Simulation summary

## three-coordinated Si dangling-bond site (all three neighbours O) near the interface of SiO2 on a Si(001) substrate, interface model 2, 2.6 Å into the amorphous SiO2 from interface 1, total charge 0, reaction: Si• + H2O → Si-OH + H
LC-ωPBE results
remark: one path at one site in one model; not checked against measurements
E_a,fwd: 1.01 eV
reverse barrier: 1.47 eV
energy of reaction (final minus initial state): -0.45 eV

## threefold-coordinated Si atom (Si_3≡Si•) near the interface of HfO2/SiO2 on Si(001), 0.6 Å into the Si from interface 4, the lower (001) face of Si against SiO2, total charge 0, reaction: Si• + H2O → Si-OH + H
HISS results
remark: one path at one site in one model; the released atom ends up bonded, not free; not checked against measurements
E_a,fwd: 1.36 eV
reverse barrier: 1.03 eV
energy of reaction (final minus initial state): 0.32 eV

## near-interfacial dangling bond on a C atom that replaces a top-layer Si and bonds to three other C atoms in SiO2-covered polar-face 4H-SiC (model 4), 0.9 Å into the 4H-SiC from interface 1, the Si face, (0001), of 4H-SiC against SiO2, total charge 0, reaction: C-H → bare C + H on a nearby anion
HISS results
remark: one path at one site in one model; the same calculation in HSE06 missed its lab check
E_a,fwd: 4.33 eV

## near-interfacial V_O in an amorphous SiO2/InGaZnO4 bilayer, both layers amorphous, 0.8 Å into the amorphous InGaZnO4 from interface 1, total charge +2, reaction: among the atoms of H in the O vacancy + H on a nearby anion, a step that breaks In-O, Zn-O, Zn-O, O-H and Si-H and forms Ga-O, In-O, Zn-O, O-H and Si-H
HISS results
remark: one path at one site in one model; a more direct path may be much lower; an end point may not be fully relaxed; may include a change elsewhere in the stack; more than one step, with one saddle converged; the path dips below its start; the reactants have a lower arrangement; not checked against measurements
E_a,fwd: 0.32 eV

## Ge2O≡Si• center near the interface of HfO2/SiO2 with Si0.75Ge0.25(001) coherently strained to Si, 0.4 Å into the Si0.75Ge0.25 from interface 4, the lower (001) face of Si0.75Ge0.25 against SiO2, total charge 0, reaction: Si-H → H in one of that atom's back bonds
HSE06 results
remark: one path at one site in one model; this method missed its lab check
E_a,fwd: 1.98 eV
reverse barrier: 0.14 eV
energy of reaction (final minus initial state): 1.83 eV

## Si(001)/Si2N2O interface, Si dangling bond (backed by three Si, a centre of the Pb family) near the interface, 0.8 Å into the Si from interface 1, total charge +1, reaction: Si-H + H on an anion → bare Si + H2
HISS results
remark: one path at one site in one model; the H2 is bound to the site; the same calculation in HSE06 missed its lab check
E_a,fwd: 0.67 eV
reverse barrier: 0.45 eV
energy of reaction (final minus initial state): 0.21 eV

## an N dangling bond (backed by two Ga and one Al) near the interface of Al2O3 on Al0.25Ga0.75N(0001), 1.1 Å into the Al0.25Ga0.75N from interface 2, the N face, (000-1), of Al0.25Ga0.75N against Al2O3, total charge +1, reaction: among the atoms of N-H + H on an anion, a step that breaks N-H and O-H and forms N-H and O-H
HSE06 results
remark: one path at one site in one model; a more direct path may be much lower; more than one step, with one saddle converged; not checked against measurements
E_a,fwd: 0.79 eV
reverse barrier: 0.79 eV

## normal Zn-O bond near the interface of a-Al2O3 on a-InGaZn4O7, 0.2 Å into the amorphous Al2O3 from interface 1, total charge 0, reaction: Zn-O + H2 → Zn-H + H-O
r2SCAN results
remark: one path at one site in one model; not checked against measurements
E_a,fwd: 1.64 eV
reverse barrier: 0.36 eV
energy of reaction (final minus initial state): 1.28 eV

## O vacancy near the SiO2/strained-Si0.75Ge0.25(001) interface, strain set by Si, 0.1 Å into the amorphous SiO2 from interface 1, total charge 0, reaction: Si-Si + H2O → Si-OH + H-Si
r2SCAN results
remark: one path at one site in one model; not checked against measurements
E_a,fwd: 1.54 eV
reverse barrier: 2.69 eV
energy of reaction (final minus initial state): -1.14 eV

## vacant O site near the interface of (001)-oriented monoclinic HfO2 on amorphous SiO2, 0.7 Å into the monoclinic HfO2 from interface 1, total charge +2, reaction: H in the O vacancy + H on a nearby anion → the vacancy + H2
HISS results
remark: one path at one site in one model; not checked against measurements
E_a,fwd: 1.11 eV
reverse barrier: 0.41 eV
energy of reaction (final minus initial state): 0.70 eV

## Si dangling-bond defect of the Si_2O≡Si type near the interface of Al2O3 on Si(001), 0.6 Å into the Si from interface 1, the upper (001) face of Si against Al2O3, total charge 0, reaction: Si• + HF → Si-F + H
HISS results
remark: one path at one site in one model; a route with other bond changes is lower; the released atom ends up bonded, not free; not checked against measurements
E_a,fwd: 1.79 eV
reverse barrier: 2.00 eV

## ordinary oxygen site in the vicinity of the interface of amorphous HfO2 on amorphous In3GaZn2O8, 1.2 Å into the amorphous HfO2 from interface 2, total charge +1, reaction: O-H → H on another O, sought towards the channel's middle
r2SCAN results
remark: one path at one site in one model; not checked against measurements
E_a,fwd: 0.27 eV
reverse barrier: 0.06 eV
energy of reaction (final minus initial state): 0.21 eV

## N vacancy near the interface of Si3N4 on polar GaN surfaces, 6.0 Å into the GaN from interface 2, the N face, (000-1), of GaN against Si3N4, total charge +2, reaction: H in the N vacancy → the vacancy + H on a nearby anion
HISS results
remark: one path at one site in one model; not checked against measurements
E_a,fwd: 2.57 eV

## ordinary oxygen site in the vicinity of the interface of amorphous HfO2 on amorphous InGa3Zn2O8, 3.4 Å into the amorphous HfO2 from interface 1, total charge +1, reaction: O-H → H on another O, sought towards the channel's middle
HSE06 results
remark: one path at one site in one model; an end point may not be fully relaxed; may include a change elsewhere in the stack; not checked against measurements
E_a,fwd: 0.62 eV